crystal  case  functional  remark  result
amorphous InGaZnO4  In atom (with a share of the trapped electrons; neighbours O at 2.32, 2.37 and 2.51 Å; nearest metal Zn at 3.05 Å; 3.56 Å from the defect) at interstitial H (charge -1; as a hydroxyl; nearest metals Ga at 2.4 Å, In at 2.6 Å, Ga at 2.7 Å, Zn at 2.8 Å and In at 3.3 Å)  r2SCAN ΔSCF  not checked against measurements; a learned potential made the glass; it may ionize in a larger cell; metals trap two of the electrons, and in HSE06 such forms are almost never as stable as charge +1; without the cell's charged background, about 0.2 eV higher per unit of positive charge  core-level In 3d binding-energy shift (relative to its element's mean in the defect-free film) -0.31 eV
gas-phase reaction WCl4(OH)2 → WCl4(OH) + OH  -  ωB97M(2)//PBE0-D3(BJ)  not checked against measurements  bond dissociation enthalpy at 298 K 294.1 kJ/mol
hexagonal 2H-MoTe2 (P63/mmc) with Mo sites 3.12% occupied by Nb (4.1×10²⁰ dopants/cm³)  bulk layered compound, periodic impurities in the neutral charge state, lattice vectors from r2SCAN+rVV10 before doping, SOC off  TASK on r2SCAN+rVV10 geometries  the same calculation in HSE06 missed its lab check  calculated change in the band gap on doping (between the host-like band edges) -0.024 eV
pristine (111) face of Cu2O  ordered monolayer of the amine C18H39N (R-NH2 → RNH2*, R = octadecyl)  r2SCAN+rVV10 on rev-vdW-DF2 geometries  this kind of calculation missed its lab check; a non-stoichiometric surface may be more stable; at one density or more, not every molecule is bonded to the surface; at one density or more, includes a rearrangement of the surface  packing density with the lowest energy per molecule (out of 3.23 and 4.84) 3.23 molecules/nm²
pristine monoclinic ZrO2(-111)  ligand transfer O* + SOCl2 → O-SOCl* + Cl*, which hands Cl to a top Zr atom (originally bonded to 6 O), 1.33 nm² slab cell  r2SCAN+rVV10  -  Bader charge of the reacting Zr atom at the transition state 2.66 e; Bader charge of the reacting O atom at the transition state -1.29 e; Bader charge of the reacting S atom at the transition state 2.03 e; Bader charge of the reacting Cl atom at the transition state -0.49 e
amorphous Al2O3 surface bearing 7.2 OH groups per nm²  reaction Mo(CO)6 → Mo(CO)5* + CO at a full inhibitor layer of benzotriazole (bound by benzotriazole + OH* → C6H4N3* + H2O; 3.6 per nm²), less one molecule per cell,, cell footprint 1.11 nm², gas pressure set to 10 Pa  transition-state theory on HSE06-D3(BJ)//r2SCAN+rVV10  not checked against measurements; one patch of a glass that a learned potential made; the slab has a lower form; with estimated vibrations  log10 of the net rate per site in s⁻¹, ignoring competing reactions (150 °C) -10.1; log10 of the net rate per site in s⁻¹, ignoring competing reactions (250 °C) -8.3; log10 of the net rate per site in s⁻¹, ignoring competing reactions (350 °C) -7.1
sinoite (Si2N2O)  point defect P(Si), charge +1, C1 symmetry, atom: the defect's P, with 1 O and 3 N as neighbours  HSE06 at r2SCAN's lattice  -  single-atom (Einstein) wavenumber (stiffest axis, with all other atoms held) 692 cm-1
Hf-substituted SnO2 (P42/mnm, 2.08% of the Sn sublattice, dopant concentration 5.7×10²⁰ cm⁻³)  periodically repeated neutral dopants, lattice constants fixed at the undoped r2SCAN values, no SOC  TASK on r2SCAN geometries  the same calculation in HSE06 missed its lab check  calculated change in the band gap on doping (between the host-like band edges) 0.080 eV